Computed values

Within PET-OMat-S (machine-learned potential), AlNbRu6 (P4/mmm, #123) (+1.2% biaxial strain parallel to (001)) is found to have a V/N of 15 Å3/atom.

Cu3In2GaSe6 (P-4m2, #115) (+1% biaxial strain parallel to (001)) was studied in DFT-PBEsol, where its V/N equals 23 Å3/atom.

Within DFT-PBE, KNaSb2O6 (R3) is found to have an enthalpy of formation of -1.6 eV atom⁻¹.

Au2WS4 (P-42m, #111) (under uniaxial strain of +3% in the [110] direction, other dimensions fixed) was studied in PBE+D3(BJ) (remark: doubtful), where its average high-frequency dielectric constant equals 7.011 and its long-wavelength refractive index n∞ averaged over polarisation directions equals 2.648.

Ge3C (P63mc) was studied in MS2, where its near-Fermi-level density of states (DOS, window half-width ≈ 0.2 eV) equals 0.157 states/eV per atom.

Within DFT-PBE, PdAg3Co2Sn2 (Pm, #6) is found to have a mean distance between the cobalt site and the 12 closest atoms of 2.859 Å.

Within DFT-PBEsol, Pt3Cu2Hg3 (P4mm, #99) (-0.5% biaxial strain parallel to (001)) is found to have an ε⊥ (normal to the (001) plane) of 0.788 %.

Cs3RbCo2O5 (C2/c, #15) was studied in PBE+U, where its cell parameter a equals 7.215 Å, its b equals 18.00 Å, its c-axis length equals 7.914 Å and its conventional unit-cell parameter β equals 106.0 °.